We ran ωB97M-V//ωB97X-D3(BJ) on the dissociation of IrH(CO)⁺ into IrH and CO⁺ in the gas phase (remark: not checked against measurements; includes a large, rough spin-orbit shift) and found that its D(0 K) is 8.22 eV. We ran HISS on N_O in amorphous In-Ga-Zn-O (In:Ga:Zn = 4:1:1) (on a threefold-coordinated O site with In neighbors at 2.08, 2.12 and 2.13 Å in the pristine host) (remark: a learned potential made the glass; not checked against measurements, and a related check on crystals missed; one site in one model) and found that its O vacancy filling energy relative to ½N2 (q = 0 empty, q = -1 filled, E_F at the CBM, negative if exothermic) is 1.32 eV and its O vacancy filling energy relative to ½N2 (q = +2 empty, q = -1 filled, E_F at the CBM, negative if exothermic) is 0.89 eV.